Simulation summary

According to BLYP, a tantalum atom occupying a titanium lattice site (site 2 of 2) in HfO8Ti2V (No. 6) (substituted fraction x = 1/4) (remark: doubtful: the moment doesn't fit the electron count, so bands are partly filled on this k-mesh) has a net spin moment of the cell of 2.778 μB and a largest spin moment on one atom of 1.150 μB.
At the MACE-MPA-0+D3(BJ) (machine-learned potential) level, a 2D sheet of PtS2Se2Zr (No. 6) (layer count 2) shows a cleavage energy of 0.59 J/m2.
At the r2SCAN+rVV10 level, a 2D sheet of GaInS2 (No. 160) (layer count 2) (remark: doubtful) shows an ionization energy of 6.65 eV.
According to DFT (PBEsol), a thin film exposing the (10-10) face of Mg2O3Zn (film thickness ~10 Å, {211}-oriented with respect to the parent cubic axes, Cu in place of the outermost Mg) has a work function of 5.91 eV.